At the DFT-r2SCAN level, Ba7H12Cl2 in P-6 shows an average Ba Bader charge of 1.46 e, an average H Bader charge of -0.71 e and an average Cl Bader charge of -0.83 e. According to DFT-r2SCAN, tetragonal CaCrP2Ru in I-4m2, #119 has an average Ca Bader charge of 1.39 e, an average Cr Bader charge of 0.82 e, an average Ru Bader charge of -0.38 e and an average P Bader charge of -0.91 e. According to DFT-r2SCAN, cubic AuMn5S8 in F-43m, #216 has an average Mn Bader charge of 1.32 e, an average Au Bader charge of 0.27 e and an average S Bader charge of -0.86 e. At the DFT-r2SCAN level, tetragonal NiSr2Zn7 in P-4m2, #115 shows an average Sr Bader charge of 1.38 e, an average Ni Bader charge of -0.50 e and an average Zn Bader charge of -0.32 e.